C12H8O14Sr2 [P-1, no. 2] / r²SCAN+rVV10 shifted to the HSE06 gap / n(0) 1.69 / ε∞ 2.87 / optical constant n at 589 nm 1.73 / birefringence in the long-wavelength limit 0.206 / birefringence at 589 nm 0.233 / constringence 25